Relaxed structures from a DFT study of an O vacancy near the interface of SiO2 on Si0.75Ge0.25(001) strained to Si

They can include metastable forms and reference structures, such as a clean host or a free molecule. Learned potentials proposed many of the starting structures, and made any amorphous part.

A reaction's end (ClGe20H7O68Si113), relaxed in HSE06:
209
Lattice="10.8886 0 0 0 10.8886 0 0.5327 0.1803 30.2467" pbc="T T T"
O 2.835 8.176 0.187
O 8.334 2.696 0.271
Si 1.688 7.072 0.623
Si 1.296 1.245 0.715
Si 4.433 4.081 0.668
Si 3.955 9.297 0.651
Si 7.269 1.54 0.775
Si 7.47 7.356 0.774
Si 9.172 9.072 0.76
Si 9.455 3.745 0.878
Si 2.838 5.391 1.861
Si 2.836 0.019 1.979
Si 8.33 5.505 1.979
Si 0.114 8.176 1.978
Si 5.597 8.182 1.95
Si 5.703 2.739 2.074
Si 8.311 10.825 2.095
Si 0.054 2.559 2.194
Si 4.213 1.395 3.326
Si 1.504 4.051 3.308
Si 4.21 6.766 3.262
Si 1.473 9.543 3.344
Si 7.004 4.142 3.402
Si 9.699 6.797 3.377
Si 6.858 9.542 3.399
Si 9.608 1.256 3.533
Si 2.871 8.167 4.643
Si 2.875 2.757 4.702
Ge 0.141 5.398 4.742
Ge 5.533 5.441 4.74
Si 8.295 8.185 4.699
Si 8.312 2.752 4.774
Ge 0.125 10.806 4.842
Ge 5.509 10.906 4.771
Ge 1.507 1.405 6.136
Si 4.175 4.085 6.144
Ge 1.522 6.837 6.106
Ge 6.931 6.85 6.132
Si 4.144 9.51 6.115
Ge 6.915 1.417 6.157
Si 9.654 4.066 6.161
Si 9.593 9.478 6.181
Si 11 2.741 7.536
Si 5.532 2.767 7.524
Si 8.293 5.44 7.493
Si 2.851 5.46 7.516
Si 5.524 8.216 7.5
Si 10.987 8.155 7.505
Si 2.836 10.883 7.502
Si 8.275 10.899 7.521
Si 4.16 1.402 8.838
Si 1.459 9.528 8.841
Si 9.61 1.396 8.881
Si 1.487 4.096 8.865
Si 6.929 4.103 8.859
Si 9.625 6.808 8.853
Si 4.169 6.867 8.869
Si 6.889 9.56 8.863
Si 2.859 2.771 10.224
Ge 10.971 5.429 10.245
Ge 5.552 5.486 10.217
Si 2.807 8.223 10.245
Si 8.267 8.191 10.175
Ge 5.494 10.935 10.236
Ge 10.978 10.883 10.229
Si 8.27 2.772 10.255
Ge 1.495 1.404 11.612
Si 4.184 4.144 11.608
Ge 6.932 6.871 11.644
Si 9.574 9.514 11.575
Si 4.116 9.599 11.638
Ge 6.848 1.457 11.663
Si 9.608 4.1 11.67
Ge 1.451 6.835 11.658
Si 5.501 8.264 12.942
Si 8.211 10.857 12.907
Si 10.996 2.741 12.98
Si 2.872 5.469 13.012
Si 8.28 5.482 13.05
Si 10.86 8.158 12.985
Si 5.497 2.886 13.067
Si 2.806 10.946 13.072
Si 9.562 1.333 14.19
Si 1.507 4.079 14.323
Si 4.2 6.933 14.326
Si 1.355 9.493 14.271
Si 6.866 9.556 14.32
Si 4.128 1.538 14.411
Si 6.924 4.201 14.461
Si 9.54 6.863 14.477
Si 10.802 10.785 15.546
Ge 5.643 0.221 15.627
Si 8.37 2.744 15.628
Si 2.768 8.248 15.645
Ge 11.056 5.467 15.685
Ge 5.675 5.777 15.816
Si 8.106 8.235 15.832
Si 2.955 3.006 15.879
O 0.922 0.923 16.317
Si 3.977 9.92 16.737
Si 10.049 3.719 16.926
Si 7.264 1.273 17.042
Si 4.104 4.631 17.044
Si 1.73 6.634 17.03
Si 9.292 9.795 17.042
Si 0.738 2.07 17.438
O 2.26 2.639 17.372
H 3.05 10.867 17.403
O 2.908 5.633 17.57
Ge 6.684 7.236 17.572
O 8.277 10.984 17.573
H 9.545 4.155 18.24
O 6.688 2.099 18.32
O 0.836 7.148 18.279
O 4.888 4.047 18.35
Si 5.076 8.867 18.394
O 9.87 9.037 18.376
O 11.18 1.328 18.799
Si 6.201 3.446 19.068
O 7.412 4.533 19.135
Si 10.476 7.718 19.102
O 9.374 6.526 19.213
Cl 3.305 8.274 19.316
Si 7.822 6.084 19.446
O 5.809 9.851 19.473
Si 10.931 1.293 20.389
H 5.279 7.064 20.44
O 5.778 3.065 20.562
O 11.02 8.18 20.552
O 9.346 1.239 20.756
O 0.684 2.645 20.963
Si 5.631 10.388 20.995
O 0.691 10.804 20.966
O 4.616 0.745 21.131
O 7.604 6.293 21.052
O 3.258 2.947 21.348
Si 4.718 2.315 21.514
O 7.058 10.934 21.474
Si 10.917 9.442 21.555
O 1.652 4.997 21.72
Si 4.819 7.566 21.737
Si 8.597 0.267 21.821
O 9.341 9.721 21.805
Si 1.79 3.369 21.878
O 5.095 9.156 21.893
O 3.257 7.224 21.992
Si 7.185 6.093 22.61
Si 2.415 6.044 22.692
O 5.732 6.773 22.822
O 0.742 9.092 22.945
O 5.3 2.53 23.008
O 7.12 4.521 23.007
O 8.723 0.911 23.287
O 1.482 2.852 23.372
O 3.503 5.128 23.454
O 8.189 6.894 23.587
O 1.414 6.705 23.766
Si 6.278 3.457 23.901
H 1.961 3.22 24.118
Si 0.804 8.129 24.231
Si 8.126 1.137 24.758
O 7.235 2.481 24.751
O 10.251 7.84 24.858
O 5.403 4.291 24.975
Si 3.981 5.034 24.98
Si 8.797 7.207 25.05
O 7.239 10.726 25.181
O 1.681 8.859 25.353
O 2.81 4.122 25.634
O 4.081 6.493 25.642
O 9.376 1.381 25.751
O 8.85 5.781 25.822
O 7.983 8.297 25.935
O 5.475 8.766 25.986
Si 6.919 9.491 26.185
O 0.795 2.631 26.431
H 3.044 10.701 26.382
Si 4.58 7.608 26.701
Si 2.283 9.493 26.71
Si 10.189 2.176 26.889
Si 2.06 3.504 26.915
O 9.396 3.547 27.254
Si 9.016 5.125 27.286
O 3.289 8.357 27.328
O 3.126 2.558 27.665
O 5.286 4.123 27.702
O 1.1 9.895 27.747
O 6.943 10.14 27.677
O 5.444 6.799 27.815
O 1.638 4.73 27.863
O 5.403 1.423 28
O 10.195 5.97 28.028
O 10.367 1.125 28.111
O 7.622 5.289 28.076
Si 4.589 2.782 28.303
Si 6.048 5.402 28.368
Si 6.18 0.204 28.741
Si 0.615 5.487 28.849
Si 11.063 10.712 28.792
O 9.963 9.703 29.43
O 1.422 6.7 29.541
H 7.72 7.302 29.587
O 5.124 10.182 29.562
O 7.245 0.91 29.72
O 4.448 3.081 29.887
O 10.976 4.423 29.931
H 2.361 2.407 30.019
O 5.803 5.325 29.972
O 1.029 0.307 30.071
